Computed values

amorphous-phase InGaZnO4, Ga atom (bonded to 4 O; 2.51 Å from the defect) at interstitial H (charge -1; as a hydroxyl; nearest metals Zn at 2.4 Å, Zn at 2.5 Å, Ga at 2.5 Å, Ga at 2.5 Å and In at 2.8 Å) / LAK on r2SCAN geometries (remark: such values missed their lab check; a learned potential made the glass; metals trap two of the electrons, and in HSE06 such forms are almost never as stable as charge +1) / ⁷¹Ga QCC (C_Q): 12.1 MHz